MgB7 (Imma), Sc substituting for Mg (12-fold site), 1 in 4; PET-OMAD-S+D3(BJ) (machine-learned potential); substitution energy E_sub -2.0 eV
Y2ScAlN4 (C2/m), Sr substituting for Y, 1 in 8; SevenNet-0 (machine-learned potential); substitution energy E_sub 2.6 eV
Ti2ScLiO6 (Pmc21), zinc atom occupying a lithium lattice site, 1 in 4; PET-OMat-S (machine-learned potential); substitution energy E_sub 2.1 eV
SnLa2I2 (R-3m), bismuth atom occupying a lanthanum lattice site, 1 in 14; PET-OMat-S+D3(BJ) (machine-learned potential); substitution energy E_sub 1.8 eV